Calculated properties

Mg4Ag3Sn in R-3m, (11-20) surface, 7.1 Å film by HSEsol → calculated band gap 0.0 eV
Ti$_{2}$MnSe$_{3}$S$_{3}$ in Cm by HSE06 hybrid DFT → calculated band gap 0.0 eV
Zr$_{5}$Zn$_{4}$Ga (110) surface in P4/mmm, 4.4-Å-thick slab by DFT-LDA → calculated band gap 0.0 eV
CuZnGaSe3 in Cm, (010) surface, 7.9 Å film by r2SCAN+rVV10 → calculated band gap 1.5 eV